Simulation summary

Within r²SCAN+U, Mn5Li7O12 [P-1] is found to have an average volume of lithium atoms by Bader partitioning of 2.9 Å³, an average volume of manganese atoms by Bader partitioning of 7.2 Å³ and an average volume of oxygen atoms by Bader partitioning of 12.7 Å³.

ULa2Ba3As6 [C2/m] was studied in r²SCAN+rVV10, where its average volume of barium atoms by Bader partitioning equals 28.8 Å³, its average volume of lanthanum atoms by Bader partitioning equals 23.4 Å³, its average volume of uranium atoms by Bader partitioning equals 20.9 Å³ and its average volume of arsenic atoms by Bader partitioning equals 37.0 Å³.